Q: What does r²SCAN+rVV10 give for a free-standing (001) slab of polar orthorhombic (Pca21) ZrO2 with 6 cation layers (polar axis c, each side gains 1 NH3 for every 27 Å² cell, face names follow the film's polarization when cut) (remark: not checked against measurements; the film left that phase as it relaxed, and what it became depends on the search)?
A: The mean bond length ⟨d⟩ between NH3 and its 1 cation neighbour on the face with negative bound charge is 2.36 Å, the average net Bader charge of 1-fold cation-coordinated NH3 at the negative polar surface is 0.07 e, the avg. O bond length (O CN = 2, negative polar face) is 1.99 Å, the ⟨q_Bader⟩ of O bound to 2 cations at the P− face is -1.25 e, the avg. O bond length (O CN = 4, negative polar face) is 2.22 Å and the ⟨q_Bader⟩ of O bound to 4 cations at the P− face is -1.38 e.

Q: What does r²SCAN+rVV10 give for an isolated slab with 5 metal-atom layers built from bulk P21/c Hf0.5Zr0.5O2 in the (111) orientation (Hf/Zr alternating plane by plane, after adsorption of 3 NH3 per side per 49 Å² cell) (remark: not checked against measurements; sensitive to the arrangement of H)?
A: The average bond distance d_avg on the lower-vacuum-level face for NH3 coordinated by 1 cation is 2.39 Å, the mean Bader charge on NH3 coordinated to 1 cation on the lower-vacuum-level side is 0.03 e, the mean bond length of oxygen with 2 cation neighbours on the face of lower vacuum level E_vac is 2.06 Å, the average net charge from Bader partitioning for oxygen bonded to 2 cations at the surface with the lower vacuum energy level is -1.31 e, the mean bond length of oxygen with 3 cation neighbours on the face of lower vacuum level E_vac is 2.14 Å and the average net charge from Bader partitioning for oxygen bonded to 3 cations at the surface with the lower vacuum energy level is -1.33 e.